Simulation summary

Within r²SCAN+rVV10, Ba3In2P4 [C2/c] is found to have a mean Bader charge (Ba) of 1.37 e, a mean Bader charge (In) of 0.80 e and a mean Bader charge (P) of -1.43 e.
Within DFT-r2SCAN, double perovskite BiLaO6Sr2 is found to have a field gradient Vzz (Sr) of -5.74 ×10²¹ V/m², a field gradient's asymmetry (Sr) of 0.38, a quadrupole coupling size (Sr) of 42.3 MHz, a highest NQR line (Sr) of 6.97 MHz, a field gradient Vzz (La) of 4.58 ×10²¹ V/m² and a field gradient's asymmetry (La) of 0.87.
Within DFT-r2SCAN, Pd6TiY [P4/mmm] is found to have a states at the Fermi level of 0.25 per eV per atom.
ClLuMoO4 [P-1] was studied in DFT-r2SCAN, where its elastic constant (C11) equals 108 GPa, its elastic constant (C12) equals 76.6 GPa, its elastic constant (C13) equals 43.4 GPa, its elastic constant (C22) equals 140 GPa, its elastic constant (C23) equals 47.3 GPa and its elastic constant (C33) equals 112 GPa.
As2PSn4 [I-42m] was studied in r²SCAN+rVV10, where its nearest neighbours (Sn–P) equals 2.62 Å and its nearest neighbours (Sn–As) equals 2.71 Å.
Within DFT-r2SCAN, Ca3Cu2Sn3 [Cmcm] is found to have a states at the Fermi level of 0.35 per eV per atom.
YSc4Al2 [R-3m] was studied in DFT-r2SCAN, where its volume equals 23 Å³ per atom.
Within DFT-r2SCAN, Ir3Nb2Ru3 [Pmmm] is found to have a mean interband ε2 from 800 to 2500 nm of 40.
Within DFT-r2SCAN, Ba3Mg2Sr [P4/mmm] is found to have a volume of 49 Å³ per atom.
Within DFT-r2SCAN, SrAu5 [P6/mmm] is found to have a plasma frequency of 6.20 eV, a rms Fermi velocity of 9.79 ×10⁵ m/s, a resistivity times mean free path of 13.3 ×10⁻¹⁶ Ω m², a lowest plasma frequency of 5.12 eV, a highest plasma frequency of 7.94 eV and a resistivity times mean free path along best axis of 8.96 ×10⁻¹⁶ Ω m².
Within DFT-HSE06, C14H18MgO [C2/c] is found to have a theoretical band gap of 5.0 eV.
Within r²SCAN+U, F6HgNiRb2 [Fm-3m] is found to have a nearest neighbours (Ni–F) of 2.01 Å, a nearest neighbours (Hg–F) of 2.29 Å and a nearest neighbours (Rb–F) of 3.04 Å.
AgCl3 [R-3m] was studied in r²SCAN+rVV10, where its distance to the next valence band equals 0.00 eV.
Within r²SCAN+rVV10, Tl2CePuSe4 [P2/m] is found to have a nearest neighbours (Pu–Se) of 2.94 Å, a nearest neighbours (Ce–Se) of 2.97 Å and a nearest neighbours (Tl–Se) of 3.30 Å.
Cu3GeS4 [Pmn21] was studied in DFT-r2SCAN, where its colour CIELAB (L*) equals 55, its colour CIELAB (a*) equals -6, its colour CIELAB (b*) equals -1 and its colour CIELAB (C*) equals 6.
LiPuSe3Sr [P21/m] was studied in r²SCAN+rVV10, where its site moments (Pu) equals 4.81 μB.
Within DFT-r2SCAN, BaIn2PdSn [I4mm] is found to have a resistivity times mean free path along worst axis of 19.9 ×10⁻¹⁶ Ω m².
AgPS3 [P42/mnm] was studied in r²SCAN+rVV10, where its electrons per atom (filled shells, Ag 4d) equals 9.8, its band centre from the valence band top (filled shells, Ag 4d) equals -3.21 eV, its electrons per atom (filled shells, P 3p) equals 2.8, its electrons per atom (filled shells, S 3p) equals 4.5 and its band centre from the valence band top (filled shells, S 3p) equals -3.21 eV.
CaCuIn2 [Cmcm] was studied in DFT-r2SCAN, where its formation energy equals -0.4 eV per atom.
Within DFT-r2SCAN, Ag4Cu [I4/mmm] is found to have a plasma frequency of 8.47 eV, a rms Fermi velocity of 13.0 ×10⁵ m/s, a resistivity times mean free path of 9.22 ×10⁻¹⁶ Ω m², a lowest plasma frequency of 8.30 eV, a highest plasma frequency of 8.81 eV and a resistivity times mean free path along best axis of 9.07 ×10⁻¹⁶ Ω m².
C24H26N2O18 [P-1] was studied in r²SCAN + spin-orbit coupling, where its valence spin splitting equals 0.00 meV, its valence spin splitting coefficient α equals 0.00 eV Å, its conduction spin splitting equals 0.00 meV and its conduction spin splitting coefficient α equals 0.00 eV Å.
Mg3Rh4Ti [R-3m] was studied in DFT-r2SCAN, where its field gradient Vzz (Ti) equals -0.26 ×10²¹ V/m², its field gradient's asymmetry (Ti) equals 0.00, its quadrupole coupling size (Ti) equals 1.58 MHz and its highest NQR line (Ti) equals 0.339 MHz.
NaPdSe3U [Cmcm] was studied in DFT-HSE06, where its theoretical least direct gap equals 0.86 eV.
CaSr3Te8Y3 [R-3m] was studied in r²SCAN+rVV10, where its interband ε2 (3 eV) equals 8.2 and its interband ε2 (5 eV) equals 8.8.